Computed values

compound; space group; method; remark; result
HfSiC2; P-4m2, tetragonal; PET-OMat-S (machine-learned potential); without LO-TO splitting; maximum zone-center phonon frequency (no LO-TO splitting) 731 cm⁻¹
Ni3Cu3Sn2; R-3m, rhombohedral; SevenNet-l3i5 (machine-learned potential); -; softest optical mode frequency at q = 0 (negative if unstable) 28.91 cm⁻¹